Computed values

crystal	symmetry	theory	remark	formation energy [eV per atom]	experimental value
Ba2Zn7Al	No. 115	PET-OMat-S (machine-learned potential)	-	-0.2	-
Zn8Pb	No. 139	SevenNet-l3i5 (machine-learned potential)	-	0.1	-
Ge7Si	No. 215	PBEsol	-	0.0	-
Mo3C	Pnma	r2SCAN+rVV10	-	0.0	-
UFe4C4	No. 87	r²SCAN	doubtful	0.1	-
PtPdGeSi	No. 6	SCAN	doubtful: it includes the strain energy of another functional's geometry	-0.6	-
ZrNbGe	I4/mmm	PBEsol	-	-0.8	-
Re13Fe3	No. 38	r²SCAN	doubtful: it includes the strain energy of another functional's geometry	0.1	-
Ga5NPAs3	No. 44	MACE-MPA-0 (machine-learned potential)	-	-0.3	-
Rb4HClBr2	P2/m	PET-OMAD-S (machine-learned potential)	-	-1.5	-
Mg3SSe2	No. 156	TPSS	doubtful: it includes the strain energy of another functional's geometry	-1.4	-
NbAu6Ni	No. 123	WC	doubtful: it includes the strain energy of another functional's geometry	0.1	-
Sr2NbIrO6	Fm-3m	PBEsol	-	-2.5	-
Ti4Pt2Si3Ge	No. 38	WC	doubtful: it includes the strain energy of another functional's geometry	-0.9	-
Zn4MnSe4Te	No. 82	r²SCAN	-	-0.8	-
TaCoCu2Al4	No. 123	MACE-MPA-0 (machine-learned potential)	doubtful: it relaxed to a cell whose proportions differ from the given one's by over 8%	-0.2	-
TiAu2In	No. 123	SevenNet-l3i5 (machine-learned potential)	doubtful: it relaxed to a cell whose proportions differ from the given one's by over 8%	-0.4	-
Ag3InSe2	No. 155	r²SCAN	-	-0.1	-
MnCo2Ni9	No. 123	TM	doubtful: it includes the strain energy of another functional's geometry	0.0	-
CdZn4Se3Te2	No. 8	PBEsol	-	-0.5	-
Mn2FePtNi2	No. 99	MS1	doubtful: it includes the strain energy of another functional's geometry	-0.2	-
Pd2Se	No. 194	PET-MAD-S 1.6 (machine-learned potential)	-	-0.2	-
Ag3AsO4	No. 15	SevenNet-0 (machine-learned potential)	-	-0.7	Ag3AsO4 (P-43n): formation enthalpy -634.29 kJ/mol (298.15 K)
Zr5As4	P63/mcm	r²SCAN	-	-1.1	-